Calculated properties

At the r²SCAN+D3(BJ) level, Ba4Cd4P4Br3Cl in R3m (remark: doubtful: it includes the strain energy of another functional's geometry) shows an energy of mixing from BaCdPCl and BaCdPBr in the R3m structure of 0.965 meV/atom.

According to r2SCAN, Ta2NbP(010) in Cmcm, no. 63 (slab thickness = 14.4 Å) has a mean distance to the nearest neighbour of 2.547 Å, a distance between the film's outermost nuclei of 12.98 Å and a shortest distance between two atoms of 2.472 Å.